compound & space group & case & theory & electronic DOS in a window of about ±0.4 eV centered on the Fermi energy [states/eV per atom] \\
\hline
MoReS₃Te & P3m1 & neutral tellurium vacancy (V_Te), 24-site supercell & DFT (PBEsol) & 0.284 \\
BaAg₂As₂ & I4/mmm & neutral barium vacancy (V_Ba), 25-site supercell & PBE+D3(BJ) & 0.284 \\
HfTaB₂ & P4/mmm & chlorine-for-boron substitution (Cl_B) (next to 4 Hf and 2 Ta), 1-in-16 replacement & DFT (PBEsol) & 0.278 \\
SrPd₂As₂ & I4/mmm & neutral antisite arsenic on the palladium sublattice (As_Pd), 25-site supercell & DFT (PBE) & 0.413 \\
TaNb₃C₄ & P6̄m2 & - & DFT (PBE) & 0.391 \\
epsilon-Ag₃Sn & - & - & DFT (r2SCAN) & 0.270 \\
TaNb₃As₂P₂ & Pmm2 & sulfur-for-phosphorus substitution (S_P) (next to 6 Nb), doped with 25% sulfur & DFT (PBEsol) & 0.304 \\
NbMoS₄ & P3̄m1 & neutral molybdenum vacancy (V_Mo), 36-site supercell & GFN1-xTB (tight binding) & 0.550 \\
β-tin-type InSb & I-4m2 & under -0.8% of biaxial strain in the (001) plane & DFT (PBE) & 0.404 \\
Ti₂CN & P4/mmm & phosphorus-for-carbon substitution (P_C), 1-in-8 replacement & DFT (PBEsol) & 0.332 \\
TiWAlC & P-3m1 & neutral W vacancy, 32-atom cell & PW91 & 0.330 \\
ZrSi₂ (zirconium disilicide) & Cmcm & neutral silicon vacancy (V_Si) (next to 4 Si and 4 Zr), 30-site supercell & DFT (r2SCAN) & 0.235 \\